Calculations on Li$_3$WF$_6$ [Fm$\bar{3}$m] with DFT-PBEsol yield an enthalpy of formation of -2.16 eV per atom.

With SevenNet-0 (machine-learned potential), we obtain for CaMnS$_2$ [R3m] (remark: not the ground state) an enthalpy of formation of -1.17 eV per atom.

With DFT-PBE, we obtain for PbMgSSe [P$\bar{6}$m2] (remark: doubtful: it includes the strain energy of another functional's geometry) an enthalpy of formation of -0.73 eV per atom.

With MS2, we obtain for Cr1 Fe1 Ni3 Pt3 [P4̄m2, #115] (remark: doubtful: it includes the strain energy of another functional's geometry) an enthalpy of formation of -0.18 eV per atom.

Calculations on ordered PtS$_{0.75}$Se$_{0.75}$Te$_{0.5}$ [Pm] with DFT-PBEsol (remark: doubtful: it includes the strain energy of another functional's geometry) yield an enthalpy of formation of -0.22 eV per atom.

With DFT-r2SCAN, we obtain for Hf$_3$Nb$_2$Cr$_3$N$_8$ [Pm] (remark: doubtful: it includes the strain energy of another functional's geometry) an enthalpy of formation of -1.27 eV per atom.

As measured, MoMnO4 (C2/m) has a formation enthalpy of -284.8 kcal/mol (298 K, solution calorimetry). Calculations on MoMnO4 [Cmmm] with DFT-PBE (remark: doubtful) yield an enthalpy of formation of -1.88 eV per atom.

With PBE+U, we obtain for LiCoFeF6 [P321] an enthalpy of formation of -2.69 eV per atom.

With DFT-PBE, we obtain for TiGeO$_4$ [Pnc2] an enthalpy of formation of -2.30 eV per atom.

Calculations on BaZrPb2O7 [Imma] with SevenNet-l3i5+D3(BJ) (machine-learned potential) yield an enthalpy of formation of -1.89 eV per atom.

Calculations on K2SBr3I3 [R3m] with PET-OMat-S (machine-learned potential) yield an enthalpy of formation of -0.79 eV per atom.

Calculations on ZrCd [P4/nmm] with DFT (LDA) (remark: doubtful: it includes the strain energy of another functional's geometry) yield an enthalpy of formation of -0.12 eV per atom.

Calculations on BeAl [R-3m] with MACE-MPA-0 (machine-learned potential) yield an enthalpy of formation of 0.28 eV per atom.

As measured, K2CuCl4 (phase not stated) has a formation enthalpy of -1104 kJ/mol (single crystal, 298.15 K). With DFT-PBEsol, we obtain for K$_2$CuCl$_4$ [P4/mmm] (remark: not the ground state) an enthalpy of formation of -1.38 eV per atom.

Calculations on LiMgPdCd [F$\bar{4}$3m] with PET-OMat-S (machine-learned potential) yield an enthalpy of formation of -0.46 eV per atom.

Calculations on AuVTe$_2$ [P$\bar{3}$m1] with DFT (LDA) (remark: not the ground state; doubtful: it includes the strain energy of another functional's geometry) yield an enthalpy of formation of 0.04 eV per atom.

Calculations on Nb2WVO8 [Pmmm] with DFT-PBE (remark: doubtful: it includes the strain energy of another functional's geometry) yield an enthalpy of formation of -2.29 eV per atom.

With DFT-PBEsol, we obtain for MgHg2STe2 [P3m1] an enthalpy of formation of -0.39 eV per atom.

With PBE+D3(BJ), we obtain for AsSbSe$_2$Te [R3m] an enthalpy of formation of -0.12 eV per atom.

Calculations on ordered Hg$_{0.5}$Cd$_{0.5}$Te [P$\bar{4}$m2] with DFT-r2SCAN (remark: doubtful: it includes the strain energy of another functional's geometry) yield an enthalpy of formation of -0.37 eV per atom.

With rev-vdW-DF2, we obtain for ordered Mo$_{0.5}$W$_{0.5}$SSe [P3m1] (remark: doubtful: it includes the strain energy of another functional's geometry) an enthalpy of formation of -0.80 eV per atom.

With PET-MAD-S 1.6 (machine-learned potential), we obtain for K4AsF [R-3m] an enthalpy of formation of -1.16 eV per atom.

Measurements on VS (B8, P63/mmc) find a formation enthalpy of -188 kJ/mol, or -0.974 eV/atom (298 K). Calculations on VS [P$\bar{6}$m2] with DFT-PBEsol yield an enthalpy of formation of -1.05 eV per atom.

With PET-OMat-S (machine-learned potential), we obtain for In4N3Sb [P3m1] an enthalpy of formation of 0.12 eV per atom.

With DFT-PBEsol, we obtain for TiMoSi$_2$ [Pmm2] an enthalpy of formation of -0.47 eV per atom.

Calculations on Ga$_5$AlSb$_6$ [P3m1] with PET-OMAD-S (machine-learned potential) yield an enthalpy of formation of -0.12 eV per atom.

With DFT-PBE, we obtain for CuInF4 [R-3m] an enthalpy of formation of -1.84 eV per atom.

Calculations on ordered InGa$_{0.5}$Al$_{0.5}$O$_3$ [Cm] with DFT-PBE yield an enthalpy of formation of -1.82 eV per atom.

Calculations on Ti$_2$WN$_3$ [I4/mmm] with PET-OMAD-S (machine-learned potential) yield an enthalpy of formation of -1.30 eV per atom.

With DFT-r2SCAN, we obtain for NbFeSb [F$\bar{4}$3m] an enthalpy of formation of -0.27 eV per atom.

Calculations on Ga2NAs [P3m1] with revTPSS yield an enthalpy of formation of -0.07 eV per atom.

With vdW-DF, we obtain for ordered Sc$_{0.5}$Al$_{0.5}$N [C2/m] (remark: doubtful: it includes the strain energy of another functional's geometry) an enthalpy of formation of -1.73 eV per atom.